DFT results

r2SCAN predicts that Al6NAs5 [R3] has an electron band mass of 0.16 m₀.